First-principles data

Calculations on Cr diffusing by the vacancy mechanism in ScAl (Pm3̄m, no. 221) (on the Al sublattice, in a pair with one Al vacancy) with PBEsol on r²SCAN geometries (remark: not checked against measurements) yield an E_b(solute–vacancy), with E_b > 0 for attraction of -0.08 eV.